DFT results

We ran HSE06-D3(BJ)//r²SCAN+rVV10 on the reaction nPrCOOH → C4H7O2* + H* (by O-H scission, opening one of the surface's Si-O bonds; nPrCOOH = butanoic acid) on methylated amorphous SiO₂ as a model for SiOCH, with 2.8 Si–CH₃ nm⁻² and 1.4 OH nm⁻² (1.45 nm² cell) (remark: r2SCAN+rVV10 missed its lab check on barriers; one patch of a glass that a learned potential made; the slab may have a lower form) and found that its activation barrier (from the adsorbed state) is 1.71 eV and its transition-state energy (relative to the separated reactants) is 0.71 eV. When the etch step (*Si)(*SiH)2SiH + HCl(g) → (*Si)(*SiH)2SiCl + H2(g) (HCl replacing H) on Si(110) with a single hydrogen atom chemisorbed on each first-layer silicon atom (1.25 nm² cell) is calculated with HSE06-D3(BJ)//r²SCAN+rVV10 (remark: r2SCAN+rVV10 missed its lab check on barriers), the activation barrier (from the adsorbed state) is 1.43 eV, the transition-state energy (relative to the separated reactants) is 1.27 eV and the reverse barrier (from the adsorbed products) is 1.39 eV.